| compound | space group | functional | reflectance (450 nm) [%] | reflectance (550 nm) [%] | reflectance (633 nm) [%] | reflectance (650 nm) [%] |
|---|---|---|---|---|---|---|
| tetragonal PdNi<sub>3</sub>Ca<sub>2</sub>Ge<sub>4</sub> | P-4m2 | DFT (r2SCAN) | 46 | 55 | 63 | 65 |
| tetragonal Al<sub>4</sub>Th<sub>8</sub>H<sub>11</sub> | P-42m | DFT (r2SCAN) | 58 | 60 | 60 | 61 |
| tetragonal Ga<sub>2</sub>Pd<sub>7</sub>Y | I4/mmm | DFT (r2SCAN) | 53 | 60 | 59 | 59 |
| tetragonal InY<sub>3</sub>O | P4/nmm | DFT (r2SCAN) | 43 | 51 | 54 | 55 |
| rhombohedral Zn<sub>5</sub>Au<sub>12</sub>Sr<sub>2</sub> | R-3m | DFT (r2SCAN) | 63 | 77 | 80 | 81 |
| AlB2-type ScB2 | P6/mmm | DFT (r2SCAN) | 42 | 39 | 34 | 33 |
| orthorhombic AlZn<sub>2</sub>La | Cmcm | DFT (r2SCAN) | 64 | 62 | 62 | 62 |
| orthorhombic Ti<sub>4</sub>N | Cmmm | DFT (r2SCAN) | 53 | 52 | 53 | 53 |
| tetragonal Mn2Sb | P4/nmm | DFT (r2SCAN) | 43 | 46 | 46 | 46 |
| tetragonal Ru<sub>2</sub>SrGe<sub>2</sub> | I4/mmm | DFT (r2SCAN) | 40 | 41 | 40 | 41 |
| tetragonal Zn<sub>2</sub>RhMgBa | P4/mmm | DFT (r2SCAN) | 35 | 39 | 37 | 36 |
| PrAg2Ge2 (praseodymium silver germanide) | I4/mmm | DFT (r2SCAN) | 46 | 47 | 47 | 48 |